Calculated properties

[MACE-MPA-0 (machine-learned potential)] rhombohedral GaBSb2 (space group R3m), neutral Sb-on-Ga antisite defect, 28-atom cell, from the pure elements: energy of formation = 0.77 eV
[PET-OMat-S+D3(BJ) (machine-learned potential)] In5Ga3Se5S3 (space group P1), neutral Se-on-In antisite (site 5 of 5), 32-atom cell, from the pure elements: energy of formation = 2.10 eV
[PBEsol+D3(BJ)] tetragonal Ga2AsBi (space group P-4m2), neutral As-on-Bi antisite defect, 32-atom cell, from the pure elements (remark: doubtful: it includes the strain energy of another functional's geometry): energy of formation = -0.50 eV
[PET-OMAD-S+D3(BJ) (machine-learned potential)] rhombohedral ordered Ga0.5Al0.5Sb (space group R3m), neutral Al-on-Ga antisite defect, 28-atom cell, from the pure elements: energy of formation = 0.08 eV
[GGA-PBE] hexagonal Ni4InSb (space group P-6m2), neutral Ni vacancy (next to 2 In, 6 Ni and 3 Sb), 36-atom cell, from the pure elements: energy of formation = -0.27 eV
[GGA-PBE] rhombohedral Ti5CN4 (space group R-3m), neutral N vacancy (site 2 of 2), 40-atom cell, from the pure elements: energy of formation = 2.47 eV
[GGA-PBE] marcasite-type ruthenium diantimonide (space group Pnnm), neutral Ru vacancy, 24-atom cell, Ru-rich: energy of formation = 1.77 eV
[WC] MnZn (space group Pm-3m), neutral Mn-on-Zn antisite, 32-atom cell, Mn-rich (remark: doubtful: it includes the strain energy of another functional's geometry): energy of formation = 0.50 eV
[LDA] hexagonal nickel(II) selenide (space group P63/mmc), neutral Ni-on-Se antisite defect, 32-atom cell, Ni-rich (remark: doubtful: it includes the strain energy of another functional's geometry): energy of formation = 1.29 eV
[GGA-PBEsol] trigonal HfRuP (space group P31m), neutral interstitial O, 27-atom cell, from the pure elements (remark: doubtful: two programs disagree under PBEsol): energy of formation = -1.10 eV
[SevenNet-0 (machine-learned potential)] rhombohedral CoNiSi4 (space group R-3m), neutral Ni vacancy, 24-atom cell, from the pure elements: energy of formation = 1.98 eV
[SevenNet-l3i5 (machine-learned potential)] trigonal RuFeCl6 (space group P-31m), neutral Fe self-interstitial, 24-atom cell, from the pure elements (remark: doubtful: it includes the strain energy of another functional's geometry): energy of formation = 0.62 eV